{"compound": "Y4BiTe2S", "space_group": "Imma", "method": "WC", "remark": "doubtful: it includes the strain energy of another functional's geometry", "energy of mixing from Y4BiTe3 and Y4BiS3 in the Cmmm structure [meV/atom]": 88.99}